DFT results

Formula, Theory, Remark, "Adsorption energy at the base of the step, with respect to an isolated atom (negative means binding) [eV]"
a single W adatom at an A step (with a square microfacet) of Al(111), PBEsol, "the same calculation in r2SCAN+rVV10 missed its lab check on metal adatoms; the adatom is metastable, as it's lower once it enters or rearranges the surface", -6.518
isolated Rh adatom at an Ag-alloyed B-type step edge on Rh(111) (Ag in alternate edge sites), RPBE, "the same calculation in r2SCAN+rVV10 missed its lab check on metal adatoms; the adatom is metastable, as it's lower once it enters or rearranges the surface; the added element's arrangement is assumed", -4.304
"a single Ir adatom at a B step (with a triangular microfacet), with Si in every second site of its edge, of Ir(111)", RPBE, "the same calculation in r2SCAN+rVV10 missed its lab check on metal adatoms; the adatom is metastable, as it's lower once it enters or rearranges the surface; the added element's arrangement is assumed", -6.014
single Co adatom at a type-A step edge (square microfacet) of Ni(111), RPBE, the same calculation in r2SCAN+rVV10 missed its lab check on metal adatoms, -3.906
single Pt atom adsorbed at the B step edge (triangular microfacet) of Cu(111), r2SCAN+rVV10, "this method missed its lab check on metal adatoms; the adatom is metastable, as it's lower once it enters or rearranges the surface", -5.875